Within HSE, H_i in amorphous Ga2O3 (mean over 16 sites with 2 Ga around the site, Fermi level at the conduction band minimum, against ½H2) (remark: a learned potential made the glass; not checked against measurements) is found to have a formation energy in charge state -1 (hydride configurations only for charge -1) of 0.60 eV.
A surface O atom (bonded to Si, and to Hf of the adsorbate; 0.3 Å below the adsorbate-free surface's top heavy atom) beside the adsorbed product of the step O-H* + HfCl4 → O-HfCl3* + HCl on α-quartz SiO2(0001) with a geminal silanol density of 9.7 nm⁻² (surface coverage 0.70 nm⁻²) was studied in HSE06 ΔSCF on r2SCAN+rVV10 geometries (remark: its lab check passed, but had no case like this; the product may have lower forms), where its O 1s core ionization energy (relative to the vacuum level of the surface with no adsorbate, calibrated using one experimental peak) equals 537.18 eV and its O 1s core-level shift with respect to the substrate line equals -0.80 eV.